DFT results

SiO2(101) (α-cristobalite, 4.9 single silanols/nm²), band of the bend of OH bonded to Si (mixed with the Si-O stretch of OH bonded to Si; motion of the slab's own bonds; one mode per cell) at the reacting site after the step O-HfCl3* + H → O-HfCl2* + HCl (earlier: HfCl4 binds at O-H and loses Cl as HCl), 1.6 nm² cell
functional: rev-vdW-DF2
remark: such values missed their lab check in r2SCAN+rVV10; the product may have lower forms
harmonic frequency ω: 903 1/cm

clean monoclinic HfO2(-111) surface, band of the rock of CH3 bonded to Si (the highest in wavenumber of 3 such; 2 modes per cell) at the reacting site after the step SiMe2(NMe2)2 → SiMe2(NMe2)* + NMe2*, 1.3 nm² cell
functional: rev-vdW-DF2
remark: such values missed their lab check in r2SCAN+rVV10; the product may have lower forms
mean harmonic wavenumber weighted by IR intensity: 819 1/cm

Mo(110) (clean), gain peak (mostly the umbrella of CH3 bonded to C; the 2nd highest in wavenumber of 3 such) in the infrared difference spectrum (after less before, reacting groups only, field normal to the surface, 20 cm-1 line width) of the step ZnEt2 → ZnEt* + Et*, 1.1 nm² cell
functional: r2SCAN+rVV10
remark: such values missed their lab check in r2SCAN+rVV10; the product may have lower forms
harmonic frequency ω: 1421 1/cm

amorphous Si3N4 with 4.3 NH2 and 4.3 NH per nm², gain peak (mostly the antisymmetric N-H stretch of hydrogen-bonded NH2 bonded to Si) in the infrared difference spectrum (after less before, reacting groups only, field normal to the surface, 20 cm-1 line width) of the step N-H* + HfCl4 → N-HfCl3* + HCl, 1.2 nm² cell
functional: r2SCAN+rVV10
remark: such values missed their lab check in r2SCAN+rVV10; one small patch, and a learned potential made the glass; the product may have lower forms
harmonic frequency ω: 3622 1/cm